DFT results

At the PBEsol (partly with r²SCAN force constants) + T-matrix and Boltzmann transport level, W on the C site in 4H-SiC (4H phase, hexagonal carbon site, charge state 0, W displaced on relaxation as in a vacancy-interstitial pair, defect density 1e20 cm^-3, averaged over crystal directions) (remark: the same calculation in r2SCAN missed its lab check; from a small supercell, whose images affect the defect strongly) shows a 300 K lattice thermal conductivity with phonon MFPs boundary-limited to 20 nm of 19.9 W m⁻¹ K⁻¹, a 300 K lattice thermal conductivity with phonon MFPs boundary-limited to 100 nm of 34.5 W m⁻¹ K⁻¹ and a 300 K lattice thermal conductivity with phonon MFPs boundary-limited to 1000 nm of 48.5 W m⁻¹ K⁻¹.